Calculated properties

Within HSE06 (partly with r²SCAN force constants) + T-matrix and Boltzmann transport, molybdenum on the silicon site in 4H-carborundum (4H polytype, quasi-cubic silicon site, q = +1, 1 unpaired spin, without phonon-carrier scattering, defect density 1e20 cm⁻³) (remark: the same calculation in r2SCAN missed its lab check on dopants that give free carriers; the defect's scattering is probably a little low; leaves out scattering by the defect's spin or reorientation; rough, as its electronic state depends on the k-points; the force constants are rough) is found to have an in-plane (⊥ c) lattice thermal conductivity at 300 K of 172 W m-1 K-1 and a lattice thermal conductivity along the c axis at 300 K of 150 W m-1 K-1.